First-principles data

[rev-vdW-DF2] reaction Rh(cyclo[CCH2CH2CHCHCH2CH2CH])(Cp)* → Rh(Cp)* + cyclo[CCH2CH2CHCHCH2CH2CH]* on Rh(100) (remark: the barrier may be too low, as DFT didn't follow the whole path; the barrier may be far too high, as the path may not begin at the reactant's lowest pose): stretched Rh-C bond length in the TS geometry (bond breaking) = 2.61 angstrom, magnitude of the imaginary vibrational wavenumber at the saddle point, slab kept rigid = 81 1/cm, net adsorbate charge at the transition state from Bader analysis = -0.26 e, ZPE correction to Ea,fwd = -0.07 eV